Computed values

compound, space group, case, functional, computed electronic band gap [eV], expt.
Sr3Al2Ge2, Immm, "-2.25% biaxial strain in the (100) plane, other dimensions held", DFT (r2SCAN), 0.00, -
HgCdSn4Pb2Te8, Fmmm, -, hybrid DFT (HSE06), 0.00, -
Pb3P2Se6, P-3, uniaxial strain ε = -2% along [1-100], hybrid DFT (HSE06), 1.28, -
V2Sc2O7, C2/m, in the ferromagnetic phase, DFT-PBEsol, 0.18, -
SnPd5P, P4/mmm, -, LAK, 0.00, -
Hg3CdTe4, I-42m, -, HISS+SOC, 0.34, -
Ti2CrIr2CuGa2, P-4m2, +1.5% uniaxial strain along [100], DFT (r2SCAN), 0.00, -
Pb2BaTl2Te4, C2/m, -, HSEsol, 0.79, -
AuCoLa2C, P4/mmm, -, hybrid DFT (HSE06), 0.00, -
Cd3S2Se, R3m, -, hybrid DFT (HSE06), 1.71, -
Sc5SiSe4S, C2/m, "biaxial ε∥ = -3%, (001) plane", DFT-PBEsol, 0.00, -
Pt7Mn, I4/mmm, uniaxial strain ε = +1.5% along [001], SOGGA11, 0.00, -
BiSb3S6, C2/c, -, DFT-PBEsol, 0.00, -
Ag3In4Sn, P4mm, -, DFT-PBEsol, 0.00, -
Zn2SbTi3O8, R-3m, "(10-10) in-plane biaxial strain of +2%, no out-of-plane cell relaxation", hybrid DFT (HSE06), 0.00, -
SiCl3, R-3, strained +1.5% in shear between [1-100] and [11-20], DFT (LDA), 4.93, -
BiCrS2, R-3m, -, hybrid DFT (HSE06), 0.00, -
Co2Cu2Al3, C2/m, -, PBEsol+DMFT, 0.00, -
FePt (iron platinum), Pmma, -, MVS, 0.00, "FePt (P4/mmm): band gap = 0 eV (metallic, no gap)"
C4H6O4, P2_1/c, -, mTASK, 4.64, -
C5FeO5, C2/c, under 1 GPa, HSE06+D3, 4.82, -
Cd3PbSe3Te, Pmm2, -, hybrid DFT (HSE06), 2.01, -
delafossite CuYO2, R-3m, "biaxial ε∥ = +3%, (0001) plane", vdW-DF2, 2.79, unstrained CuYO2 (phase not stated): optical gap = 3.5 eV
Cu2CdCl4, I-42m, on the lattice of Cu2ZnCl4, hybrid DFT (HSE06), 2.57, -